{"formula": "a-HfO2 with OH coverage of 6.7 nm⁻²", "case": "Cl atom (in Cl5W; bonded to W; Cl-W 2.27 Å; one of 3 alike) of reacted WCl6 (split into Cl5W (on Hf and O) and Cl (on Hf)), surface coverage 0.84 nm⁻²", "xc": "r2SCAN on r2SCAN+rVV10 geometries", "remark": "one small patch, and a learned potential made the glass; other products may be lower; less sure, as electrons probably drifted into a level that the hole pulls down", "Bader charge on core-ionised Cl, counting the hole's positive charge [e]": 0.12, "Bader electrons gained by the adsorbate upon core-hole creation (overestimates the charge transfer)": 0.18}
{"formula": "hydroxylated α-Al2O3(0001), with 15.3 bridging OH per nm²", "case": "Cl atom (in Cl2Si; bonded to Si; accepting an H bond from O; Cl-Si 2.23 Å) of the adsorbed product of the step O-H* + O-SiCl3* → (O)2SiCl2* + HCl (earlier: SiCl4 binds at O-H and loses Cl as HCl), coverage 0.73 per nm²", "xc": "r2SCAN on r2SCAN+rVV10 geometries", "remark": "the product may have lower forms", "initial-state Bader charge of Cl (no core hole) [e]": -0.76, "Bader charge on core-ionised Cl, counting the hole's positive charge [e]": 0.01, "Bader electrons gained by the adsorbate upon core-hole creation (overestimates the charge transfer)": 0.19}
{"formula": "monoclinic ZrO2(-111) hydroxylated to 4.5 bridged OH groups/nm²", "case": "Cl atom (bonded to Si; accepting an H bond from O) of intact adsorbed SiCl4, surface coverage 0.75 nm⁻²", "xc": "r2SCAN on r2SCAN+rVV10 geometries", "remark": "partly dissociated, with a bond stretched by over 18%; a bond of the surface opens", "initial-state Bader charge of Cl (no core hole) [e]": -0.74, "Bader charge on core-ionised Cl, counting the hole's positive charge [e]": -0.01, "Bader electrons gained by the adsorbate upon core-hole creation (overestimates the charge transfer)": 0.18}
{"formula": "bare 4H-SiC(11-20)", "case": "Cl atom (bonded to Si of the surface) of reacted SiCl4 (split into Cl3Si (on C and Si) and Cl (on Si)), coverage 0.93 per nm²", "xc": "r2SCAN on r2SCAN+rVV10 geometries", "remark": "other products may be lower", "initial-state Bader charge of Cl (no core hole) [e]": -0.77, "Bader charge on core-ionised Cl, counting the hole's positive charge [e]": -0.03, "Bader electrons gained by the adsorbate upon core-hole creation (overestimates the charge transfer)": 0.20}